{"compound": "1L-WSe₂ covered by amorphous TaYO₄", "method": "r²SCAN with hybrid band edges", "remark": "a learned potential made the glass; this method failed its lab check", "electron barrier [eV]": 1.547, "hole barrier [eV]": 2.622}
{"compound": "I-42d CuGaTe2(110) on I-42d CuInTe2(110)", "method": "r²SCAN+rVV10 with dielectric-dependent hybrid r²SCAN band edges", "valence offset (film less substrate) [eV]": 0.04}
{"compound": "crystalline Y deposited on amorphous HfSiO₄, interfacial oxygen 4.5 nm⁻²", "method": "r2SCAN", "remark": "a learned potential made the glass; this method failed its lab check", "effective work function [eV]": 3.489}
{"compound": "Pbca HfO2(010) on R-3c Ga2O3(01-12)", "observed": "the interface of HfO2 with Ga2O3: valence band offset 0.5 eV (HfO2's edge is the higher, single crystal, HfO2 by ALD, XPS Kraut method); the interface of HfO2 with Ga2O3 (β): conduction band offset 1.3 eV (in size, (-201) face, electrical and XPS)", "method": "r²SCAN+rVV10 with HSE06 band edges", "valence offset (film less substrate) [eV]": 0.49, "conduction offset (film less substrate) [eV]": 1.86}
{"compound": "GaP/Al0.75Ga0.25P on GaP(001)", "method": "HSE06 + SOC", "electron barrier from the first layer into the second [eV]": -0.453, "hole barrier from the first layer into the second [eV]": 0.441, "computed first layer's gap [eV]": 2.218, "computed second layer's gap [eV]": 2.206}
{"compound": "Si covered by amorphous Mg₂P₂O₇", "method": "dielectric-dependent PBE0", "remark": "a learned potential made the glass; this method failed its lab check", "computed insulator gap [eV]": 8.891}
{"compound": "Ti₅Se₄(110) [I4/m]/In(110) [I4/mmm] junction", "method": "r²SCAN+rVV10", "work of separation [J/m²]": 1.01, "shortest distance across [Å]": 2.99, "contact potential [eV]": -0.57}
{"compound": "film of Re on InAlAs₂(001)", "method": "r²SCAN with HSE06 band edges", "remark": "this method failed a lab check: a barrier's change between two contacts on one III–V crystal; this method failed a lab check: a barrier's change between two nitrides or other such compounds on Si or Ge", "electron barrier [eV]": 0.59, "hole barrier [eV]": 0.77}
{"compound": "Pbca ZnSb(100) on Fm-3m MgS(100)", "method": "r²SCAN+rVV10 with HSE06 band edges", "valence offset (film less substrate) [eV]": 1.22, "conduction offset (film less substrate) [eV]": -1.95}
{"compound": "Fm-3m Rb2O(111) on I41/amd BaCu2O2(001)", "method": "r²SCAN+rVV10 with HSE06 band edges", "valence offset (film less substrate) [eV]": 0.37, "conduction offset (film less substrate) [eV]": 0.53}
{"compound": "interstitial oxygen at the interface of Si₀.₇₅Ge₀.₂₅ grown on (001)-oriented silicon", "system": "1.69×10¹⁴ per cm²", "method": "HSE06", "remark": "the alloy is an ordered stand-in; a nearly equal site gives another shift", "segregation energy (from the interior of Si) [eV]": -0.05, "segregation energy (from the interior of Si0.75Ge0.25) [eV]": 0.02, "partition energy (inside Si0.75Ge0.25 less inside Si) [eV]": -0.07, "shift of the band offsets (Si0.75Ge0.25 less Si) [eV]": 0.08}
{"compound": "Ni(111) on TiSi2(001) (C49 structure)", "method": "r²SCAN+rVV10", "remark": "this method failed its lab check", "work of separation [J/m²]": 4.12, "work of adhesion (at most twice the metal's surface energy) [J/m²]": 4.12, "contact angle [degrees]": 48}
{"compound": "Pb(001) on LaPO4(010) (monazite structure)", "method": "r²SCAN+rVV10", "remark": "this method failed a lab check: a work of adhesion's change between two substrates", "work of separation [J/m²]": 0.34, "work of adhesion (at most twice the metal's surface energy) [J/m²]": 0.34, "contact angle [degrees]": 106}
{"compound": "P63/mmc InSe(0001) on I4/mmm K2MgH4(001)", "method": "r²SCAN+rVV10 with HSE06 band edges", "valence offset (film less substrate) [eV]": -0.94, "conduction offset (film less substrate) [eV]": -4.42}
{"compound": "Co₂AlSi₂(011̄1) [P3̄m1]/YScO₃(001) [Pnma] junction", "method": "r²SCAN+rVV10", "remark": "this method failed a lab check: work of separation", "work of separation [J/m²]": 1.77}
{"compound": "In₀.₅Ga₀.₅P₀.₈₇₅Sb₀.₁₂₅/Zn₀.₁₂₅Cd₀.₈₇₅S₀.₂₅Se₀.₇₅ heterojunction, (110) orientation, at the in-plane lattice constant of Zn₀.₂₅Mg₀.₇₅Se", "method": "HSE06 + SOC", "remark": "this method failed a lab check: barrier for electrons", "electron barrier from the first layer into the second [eV]": -0.204}